Computed values

Formula  Space group  System  Method  Remark  Result
CsKIn2O2  Cm  +3.6% shear strain between [001] and [010]  PBEsol  -  energy difference ΔE with respect to the unstrained lattice 1.724 meV/atom; shear stress component 0.613 GPa
rhombohedral antimony telluride  -  +1.6% uniaxial strain along [1-100], other dimensions held  r²SCAN+rVV10  -  energy difference ΔE with respect to the unstrained lattice 1.860 meV/atom; uniaxial stress (+ tensile, − compressive) 1.180 GPa
KNa2ZnH5  Immm  -1.5% biaxial strain in the (001) plane  PBEsol+D3  -  energy difference ΔE with respect to the unstrained lattice 1.879 meV/atom; average in-plane stress (σxx + σyy)/2 (tensile > 0) -1.174 GPa
2H-CuAlO2  P63/mmc  -4.5% uniaxial strain along [1-100]  r2SCAN  -  energy difference ΔE with respect to the unstrained lattice 20.27 meV/atom; uniaxial stress (+ tensile, − compressive) -14.50 GPa
Ag2ZnSiS4  #7  -3% uniaxial strain along [001], other dimensions held  PBEsol  -  energy difference ΔE with respect to the unstrained lattice 5.802 meV/atom; uniaxial stress (+ tensile, − compressive) -3.077 GPa
Cd4ZnSeTe4  #119  -0.75% biaxial strain in the (001) plane  LDA  -  energy difference ΔE with respect to the unstrained lattice 0.504 meV/atom; average in-plane stress (σxx + σyy)/2 (tensile > 0) -0.349 GPa
tetrarooseveltite (bismuth arsenate)  -  -1.5% biaxial strain in the (110) plane  PBEsol  -  energy difference ΔE with respect to the unstrained lattice 3.567 meV/atom; average in-plane stress (σxx + σyy)/2 (tensile > 0) -3.046 GPa
Sn6STe5  #164  -3% biaxial strain in the (10-10) plane  r²SCAN+SOC  -  energy difference ΔE with respect to the unstrained lattice 12.61 meV/atom; average in-plane stress (σxx + σyy)/2 (tensile > 0) -2.080 GPa
Cu4Sn  #87  +1.6% biaxial strain in the (001) plane  PBEsol  doubtful  energy difference ΔE with respect to the unstrained lattice 1.743 meV/atom
ZrTiS6  Pm  +3.6% shear strain between [010] and [001]  rVV10  -  energy difference ΔE with respect to the unstrained lattice 1.507 meV/atom; shear stress component 0.652 GPa
beta-gallium(II) sulfide  #194  -0.75% uniaxial strain along [0001]  rev-vdW-DF2  -  energy difference ΔE with respect to the unstrained lattice 0.261 meV/atom; uniaxial stress (+ tensile, − compressive) -0.244 GPa
Zn6S2TeSe3  #1  -1.5% uniaxial strain along [001]  MACE-MPA-0 (machine-learned potential)  -  energy difference ΔE with respect to the unstrained lattice 1.211 meV/atom; uniaxial stress (+ tensile, − compressive) -1.093 GPa
BeLiVO4  I-4  +1.5% biaxial strain in the (100) plane  optB88-vdW  -  energy difference ΔE with respect to the unstrained lattice 1.386 meV/atom; average in-plane stress (σxx + σyy)/2 (tensile > 0) 1.787 GPa
dhcp palladium  #194  -1.6% uniaxial strain along [11-20]  MEAM (force field)  -  energy difference ΔE with respect to the unstrained lattice 2.035 meV/atom; uniaxial stress (+ tensile, − compressive) -2.884 GPa
Sr4GeTeI2  #10  +3% uniaxial strain along [100]  PBEsol+D3(BJ)  -  energy difference ΔE with respect to the unstrained lattice 3.683 meV/atom; uniaxial stress (+ tensile, − compressive) 1.222 GPa
ordered In0.5Al0.5Sb  #115  +1.6% biaxial strain in the (001) plane  PBEsol  -  energy difference ΔE with respect to the unstrained lattice 3.381 meV/atom; average in-plane stress (σxx + σyy)/2 (tensile > 0) 1.048 GPa
CsRb2KH4  P4/mmm  -3% biaxial strain in the (001) plane  r2SCAN  -  energy difference ΔE with respect to the unstrained lattice 5.214 meV/atom; average in-plane stress (σxx + σyy)/2 (tensile > 0) -1.082 GPa
MgCdSSe  #160  -0.75% biaxial strain in the (0001) plane  PBEsol+D3  -  energy difference ΔE with respect to the unstrained lattice 0.924 meV/atom; average in-plane stress (σxx + σyy)/2 (tensile > 0) -0.713 GPa
InSbSSe2  #156  +3% shear strain between [11-20] and [1-100]  rVV10  -  energy difference ΔE with respect to the unstrained lattice 1.034 meV/atom; shear stress component 0.368 GPa
HfIrCu  #63  -1.5% biaxial strain in the (010) plane  PET-MAD-S 1.6 (machine-learned potential)  -  energy difference ΔE with respect to the unstrained lattice 6.584 meV/atom; average in-plane stress (σxx + σyy)/2 (tensile > 0) -4.308 GPa
ordered GaAs0.5Sb0.5  #8  +3% uniaxial strain along [100], other dimensions held  r2SCAN  -  energy difference ΔE with respect to the unstrained lattice 8.783 meV/atom; uniaxial stress (+ tensile, − compressive) 3.557 GPa
ordered AlP0.5As0.5  #160  +2.25% biaxial strain in the (0001) plane  PET-OMat-S+D3(BJ) (machine-learned potential)  -  energy difference ΔE with respect to the unstrained lattice 11.52 meV/atom; average in-plane stress (σxx + σyy)/2 (tensile > 0) 3.699 GPa
Zr2TiCu  P4/mmm  +3% biaxial strain in the (100) plane, other dimensions held  SevenNet-0 (machine-learned potential)  -  energy difference ΔE with respect to the unstrained lattice 23.67 meV/atom; average in-plane stress (σxx + σyy)/2 (tensile > 0) 6.212 GPa
La2NbAsO8  #119  +1% biaxial strain in the (100) plane  BEEF-vdW  -  energy difference ΔE with respect to the unstrained lattice 2.125 meV/atom; average in-plane stress (σxx + σyy)/2 (tensile > 0) 2.281 GPa